DFT results

Within BEEF-vdW on rescaled rev-vdW-DF2 geometries, H diffusion in Mo toward the stepped (321) surface (1.8 × 10¹⁴ H atoms/cm², migration from the most favorable site 2.15–4.3 Å deep to the most favorable one no deeper than 2.15 Å) is found to have an overall activation barrier Ea (not ZPE-corrected) of 0.24 eV.
W(CO)6 adsorbed on the amorphous HfO2 surface carrying 6.7 OH per square nanometre (coverage 0.84 × 10¹⁴ cm⁻², molecular state) was studied in r²SCAN+rVV10 (remark: one small patch, and a learned potential made the glass), where its closest H···O hydrogen-bonding contact, surface O-H as donor equals 2.13 angstrom and its largest change in tungsten-carbon bond length on adsorption equals 0.011 angstrom.
Within r²SCAN + harmonic transition-state theory, an O vacancy near the SiO2/strained-Si0.75Ge0.25(001) interface, strain set by Si (2.0 Å into the amorphous SiO2 from interface 1, total charge 0, reaction: Si-Si + H2O → Si-OH + H-Si) (remark: one path at one site in one model; only H's modes are counted, with one too many at the saddle; no tunnelling; not checked against measurements) is found to have a kH/kD for the forward reaction at 125 °C of 2.9, a kH/kD for the forward reaction at 400 °C of 1.7, a KIE (kH/kD) of the reverse reaction at 125 °C of 1.3 and a KIE (kH/kD) of the reverse reaction at 400 °C of 1.1.
Within scalar-relativistic LDA, an isolated pair of neutral Ga and Os atoms (lowest electronic state found, head-on collision, by centre-of-mass energy) (remark: not checked against measurements; lacks spin-orbit coupling, which matters here) is found to have a closest-approach distance at 1 eV of 1.761 angstrom, a closest-approach distance at 3 eV of 1.700 angstrom, a closest-approach distance at 10 eV of 1.562 angstrom, a closest-approach distance at 30 eV of 1.363 angstrom and a closest-approach distance at 100 eV of 1.110 angstrom.